Simulation summary

Crystal, Space group, Case, Theory, Remark, Result
gas-phase electron-impact dissociative ionization CF2ClCF2Cl + e⁻ → F⁺ + CF2ClCFCl + 2e⁻, -, "parent molecule: 1,2-dichlorotetrafluoroethane", ωB97M-V//ωB97X-D3(BJ), -, 0 K thermochemical threshold energy 22.38 eV
"NH2 overlayer on NiSi(010) (mixed Ni/Si termination, b < a < c)", -, periodic surface cell of 1.16 square nanometres, RPBE//rev-vdW-DF2, "not checked against measurements; the surface itself rearranges; lies above a mixture of thinner and denser layers in rev-vdW-DF2; may be far too high, as forms that rebuild the surface were set aside", mean energy of formation per adsorbate from NH3(g) and H2(g) at 13.0 per nm² 0.32 eV
baddeleyite (zirconium dioxide), -, "copper substituting for zirconium (Cu_Zr), charge -2, spin 1/2, about C1 symmetry, nucleus: O with 1 Cu at 2.10 Å and 3 Zr at 2.14 to 2.26 Å, 2.1 Å from the atom with the most spin", hybrid DFT (HSE06), -, "¹⁷O Fermi contact term -40.9 MHz; oxygen-17 anisotropic hyperfine constant b, defined by A∥ = a + 2b -11.8 MHz; electric quadrupole interaction constant eQV_zz/h of O-17 -1.60 MHz; electric field gradient asymmetry parameter 0.27; spin density integrated over the atom's Voronoi cell 0.065 electrons; s-orbital spin population in the atom's PAW sphere 0.005 electrons"
OH-terminated a-SiO2 with 5.5 HCl/nm² adsorbed (rearranged structure), -, "removal of one surface atom as H2O(g), in-plane supercell area: 1.45 nm2", RPBE//r2SCAN+rVV10, "not checked against measurements; a rebuilt layer, which a real surface needn't reach; an upper bound; one patch of a glass that a learned potential made", "removal energy at the easiest site found, with any ligands taken from the surface 0.43 eV"
interstitial H at the Σ5 (310)[001] symmetric tilt grain boundary in bcc Mo, -, "one hydrogen atom for every 0.31 nm² of grain boundary, elongated normal to it at 0 K with transverse dimensions constrained, 52-site bicrystal of least width 5.2 Å, boundaries separated by 13 Å, strain based on the clean bicrystal's length, positive values tensile", RPBE, -, σ_n at ε = 0% -1.4 GPa; σ_n at ε = 3% 8.8 GPa; σ_n at ε = 6% 17.1 GPa; σ_n at ε = 9% 23.1 GPa; σ_n at ε = 10.5% 25.0 GPa; σ_n at ε = 11.25% 22.5 GPa
Ga vacancy with added H near the interface of amorphous SiO2 on amorphous InGaZnO4 (model 2), -, at a depth of 2.4 Å in amorphous InGaZnO4 from interface 1, hybrid DFT (HSE06), one site in one model; the defect moves or rebonds away from this site; includes a wider rearrangement of the stack; not checked against measurements, "binding energy of H relative to interstitial H at 5.0 Å into the amorphous InGaZnO4, positive for bound, E_F at the a-InGaZnO4 CBM 1.02 eV"
bare TiN(100), -, "ordered monolayer of the phosphonic acid C10H6F17O3P (R-PO(OH)2 → RPO3* + H2, R = 1H,1H,2H,2H-perfluorodecyl), 3.2 molecules per nm², 2 per cell", rev-vdW-DF2, -, tail gauche bond count 0 per cell; average number of bonds to the surface 3 per molecule; mean d(O_mol–Ti_surf) 2.02 angstrom
"B–N bond cleavage in adsorbed BN, leaving B* and N*, on CoSi2(111) with Si termination", -, -, harmonic transition-state theory on RPBE//rev-vdW-DF2, the saddle has no imaginary mode on a rigid slab, log₁₀ of the forward rate constant k_f (s⁻¹) at 200 °C -5.4; log₁₀ of the forward rate constant k_f (s⁻¹) at 300 °C -2.3; log₁₀ of the forward rate constant k_f (s⁻¹) at 400 °C 0.0
bare ruthenium(0001), -, "reaction RuO4 → RuO3* + O* at a full inhibitor layer of ethanethiol (bound by EtSH → C2H5S* + ½ H2; 6.3 per nm²), less one molecule per cell,, lateral cell area 1.57 nm², under 10 Pa of gas", transition-state theory on rev-vdW-DF2//r2SCAN+rVV10, "not checked against measurements; an unconfirmed saddle; its electronic state is in doubt; the inhibitors move aside, over an unknown barrier; with estimated vibrations", "log₁₀ of the net reaction rate per surface site (s⁻¹) at 150 °C, side reactions ignored 4.3; log₁₀ of the net reaction rate per surface site (s⁻¹) at 250 °C, side reactions ignored 4.3; log₁₀ of the net reaction rate per surface site (s⁻¹) at 350 °C, side reactions ignored 4.2"
gas-phase dissociative ionization e⁻ + MoCl2(OEt) → MoCl2 + OEt⁺ (rearranged) + 2 e⁻, -, -, CCSD(T)//ωB97X-D3(BJ), not checked against measurements, 0 K thermochemical threshold energy 10.29 eV
InPtY, "P-62m, hexagonal", structure optimized with r2SCAN, LAK + Boltzmann transport with a constant mean free path, not checked against measurements, "Δρ_⊥/ρ_0 (orbital, averaged over three axes, Bλ = 100 T·nm) 2.3 %; Δρ_⊥/ρ_0 (orbital, averaged over three axes, Bλ = 1000 T·nm) 48 %; longitudinal orbital magnetoresistance Δρ/ρ at Bℓ = 100 T nm, averaged over three axes 1.1 %; longitudinal orbital magnetoresistance Δρ/ρ at Bℓ = 1000 T nm, averaged over three axes 18 %"
zinc-blende gallium arsenide, "F-43m, cubic", "interstitial silicon atom (Si_i), defect charge of +2", hybrid DFT (HSE06), "from a small supercell, whose images affect the defect strongly", separation between the silicon atom and each of its 4 nearest arsenic atoms 2.50 angstrom; Si–As bond-stretching stiffness for each of the 4 As atoms closest to Si 3.3 eV/Å²; separation between the silicon atom and each of its 6 nearest gallium atoms 2.96 angstrom; Si–Ga bond-stretching stiffness for each of the 6 Ga atoms closest to Si 2.2 eV/Å²